First-principles data

HfPdGe (space group #216) by MS2 => effective mass of electrons 0.61 m0
Au4BrCl3 (space group Amm2) by r²SCAN => effective mass of electrons 0.23 m0
ordered In0.8Ga0.2As0.8Sb0.2 (space group #160) by HSE (remark: doubtful: the gap is so narrow that the bands may be inverted) => effective mass of electrons 0.02 m0
La2OSe2 (space group #72) by r²SCAN+D3(BJ)-ATM => effective mass of electrons 0.43 m0
B1 sodium bromide, +1% uniaxial strain along [110] by r²SCAN => effective mass of electrons 0.33 m0
ordered Mg0.8Zn0.2O (space group #166) by AM05 => effective mass of electrons 0.36 m0
ordered BeS0.2Se0.8 (space group #160) by GGA-PBEsol => effective mass of electrons 0.35 m0
FrLuSe2 (space group P63/mmc) by r²SCAN+SOC => effective mass of electrons 0.44 m0
ordered Ga0.5Al0.5Te0.5S0.5 (space group #156) by r²SCAN+rVV10 (remark: doubtful) => effective mass of electrons 0.50 m0
Li3Ta2NbO9 (space group Cmmm) by r²SCAN => effective mass of electrons 0.45 m0
Sr2Ca2Cd2P2BiSb (space group Cm) by optB88-vdW => effective mass of electrons 0.10 m0
AsSe2S3F (space group P1) by rVV10 (remark: doubtful) => effective mass of electrons 0.81 m0
Na2LiTlI4 (space group #65) by DFT-LDA => effective mass of electrons 0.34 m0
ordered Cs0.5K0.5LiS (space group #99) by HSE => effective mass of electrons 0.37 m0
Li2TaBiO6 (space group #146) by r²SCAN => effective mass of electrons 0.69 m0
LiCuGa2Se2S2 (space group #5) by DFT-LDA => effective mass of electrons 0.15 m0
LaYSe3 (space group #62) by mBEEF => effective mass of electrons 1.81 m0
Pb3HgS2Se2 (space group #160) by r²SCAN+SOC (remark: doubtful) => effective mass of electrons 0.26 m0
CsIF2 (space group #194) by PBEsol+D3(BJ) => effective mass of electrons 0.89 m0
ordered In0.25Al0.75P0.25Sb0.75 (space group #25) by GGA-PBEsol => effective mass of electrons 0.10 m0
MgGa2SnN4 (space group #25) by GGA-PBEsol => effective mass of electrons 0.11 m0
Rb4HClBr2 (space group P2/m) by PBEsol+D3(BJ) (remark: doubtful) => effective mass of electrons 1.35 m0
CIn4Cl6O (space group #160) by rVV10 => effective mass of electrons 0.86 m0
HfZrTi2Ni4Ge4 (space group Pm) by DFT-LDA (remark: doubtful) => effective mass of electrons 0.73 m0
BeAg2SnTe4 (space group #82) by DFT-LDA (remark: doubtful: the gap is so narrow that the bands may be inverted) => effective mass of electrons 0.04 m0
W4Se3STe4 (space group Pm) by r²SCAN+rVV10 => effective mass of electrons 0.77 m0
ZnSb2Te (space group #160) by HSE06+D3(BJ) => effective mass of electrons 0.19 m0
ordered In0.4Al0.6As0.2Sb0.8 (space group #160) by r²SCAN (remark: doubtful: the gap is so narrow that the bands may be inverted) => effective mass of electrons 0.08 m0
ordered Sc0.8Ga0.2N (space group #166) by r²SCAN => effective mass of electrons 0.34 m0
Sc2ZnSiO6 (space group #146) by GGA-PBEsol => effective mass of electrons 0.54 m0
Ga2AlP2Sb (space group #119) by GGA-PBEsol => effective mass of electrons 0.10 m0
BaSrAuP (space group F-43m) by DFT-LDA => effective mass of electrons 0.12 m0